Calculations on SiI₂(ads) on Si-terminated WSi₂(112), tetragonal phase with optB88-vdW//rev-vdW-DF2 (remark: the same calculation in rev-vdW-DF2 missed its lab check on binding energies; a pose with a barely broken bond is lower; some starts fell apart, so it may be short-lived) yield a Gibbs adsorption energy within the harmonic approximation at 200 °C and 10 Pa of -1.05 eV, a Gibbs adsorption energy within the harmonic approximation at 300 °C and 10 Pa of -0.77 eV and a Gibbs adsorption energy within the harmonic approximation at 400 °C and 10 Pa of -0.50 eV. Calculations on an isolated pair of neutral O and Ne atoms (lowest electronic state found, relative to the separate atoms) with scalar-relativistic r²SCAN (remark: not checked against measurements) yield an E_int at R = 1.3 Å of 4.741 eV, an E_int at R = 1.4 Å of 3.784 eV, an E_int at R = 1.5 Å of 2.977 eV, an E_int at R = 1.6 Å of 1.912 eV, an E_int at R = 1.8 Å of 0.770 eV and an E_int at R = 2 Å of 0.294 eV. With ωB97X-D3(BJ), we obtain for Al(C₂H₅)₃ + SiH₂Cl₂ → Al(C₂H₅)₂Cl + SiH₂ClCH₂CH₃ (gas-phase ligand exchange) a d(Al–Cl) of the new bond in the first product of 2.11 angstrom, a first-product Mayer bond order for the newly created Al–Cl bond of 1.14, a net atomic charge of Al in the first product by Hirshfeld partitioning of 0.56 e, a length of the newly formed Si–C bond in the second product of 1.86 angstrom, a Mayer bond order (MBO) of the newly formed Si–C bond in the second product of 1.08 and a Hirshfeld charge on Si in the second product of 0.34 e. With ωB97X-D3(BJ), we obtain for the gas-phase protolysis MoO2Br2 + (CH3)3CNH2 → MoO2((CH3)3CNH)Br + HBr an entropy change of the reaction at 298 K and 1 bar of -25.1 J/(mol K) and a zero-point vibrational energy contribution to the heat of reaction of -12.5 kJ mol⁻¹. Calculations on Na on Al's site in α-Al2O3 in R-3c with r²SCAN with HSE06 band edges (remark: a further charge may be stable) yield a highest stable defect charge state of 0.00 e and a lowest stable charge state q of -2 e. With DFT (PBEsol), we obtain for polar orthorhombic (Pca21) Hf0.5Zr0.5O2 with Ga on 12.5% of the cation sites and Nb on 12.5% of the cation sites (stress-free, one quasi-random Hf12Zr12Ga4Nb4O64 cell, uniform polarization reversal through the tetragonal structure) (remark: the same calculation in r2SCAN+rVV10 missed its lab check; the tetragonal structure is distorted; real films switch at far lower fields) an intrinsic switching field from the maximum slope of the energy path, forward of 5.8 MV/cm and an intrinsic coercive field for backward switching, from the steepest slope of the energy path of 18.7 MV/cm. With LAK on r²SCAN geometries, we obtain for an O atom (neighbours Ga at 1.83 Å (which has 4 O), Zn at 2.01 Å (4 O), In at 2.16 Å (6 O), In at 2.51 Å (6 O); 3.5 Å from the defect) at an O vacancy holding one H (charge -1; as H on metal; the missing O was bonded to 3 In and 1 Zn; nearest metals In at 2.0 Å, In at 2.1 Å, Zn at 2.3 Å, In at 2.5 Å and Zn at 3.3 Å) in a-InGaZnO (In:Ga:Zn = 2:1:1) (remark: such values missed their lab check; a learned potential made the glass; it may ionize in a larger cell; metals trap two of the electrons, and in HSE06 such forms are almost never as stable as charge +1; includes a lasting rearrangement of the glass; the sign means little, as η is near 1) a ¹⁷O QCC (C_Q) of -3.58 MHz and a ηQ of 0.87. With HSE06 on r²SCAN+rVV10 geometries, we obtain for monolayer SnTe in the SnS structure (at -2% strain along the zigzag axis with the other axis held, in a form with no polar shift, on the polar form's lattice) (remark: not checked against measurements; rough at this method's coarser settings) an energy relative to the polar phase of 14.38 meV per 4-atom cell. With B3LYP-D4/C-PCM, we obtain for the second intermediate in the aqueous cleavage of the Si-O bond of Si(OH)2F-OSi(OH)3 (a cluster model of SiO2) by water (helped by H2PO4⁻) (3 further explicit waters, etchant at 1 mol/L, associative path; at this point: adduct) a Si–O(leaving group) distance of 1.742 angstrom. With ωB97M-V//r²SCAN+rVV10, we obtain for the reaction SiMe2(nBu)(NMe2) → SiMe2(nBu)* + NMe2* (SiMe2(nBu)(NMe2) = butyl(dimethylamino)dimethylsilane) on amorphous HfO₂ with 6.7×10¹⁴ OH/cm² (slab cell with a surface area of 1.19 nm²) (remark: r2SCAN+rVV10 missed its lab check on barriers; a lower path may exist; crowded by its periodic images; one patch of a glass that a learned potential made) an activation barrier from the adsorbed state of 1.80 eV. With RPBE//rev-vdW-DF2, we obtain for COOH(ads) → COH(ads) + O(ads) on the Rh(211) surface an Ea from the adsorbed reactant of 1.80 eV. With ωB97M-V//r²SCAN+rVV10, we obtain for the H₂S + clean bixbyite In₂O₃(111) system (coverage 0.56 per nm², reacted: split into SH (on In) and H (on O), 1 S-H bond opened) (remark: not checked against measurements; other products may be lower) a reactive chemisorption energy, gas-phase reference (negative = exothermic) of -2.38 eV.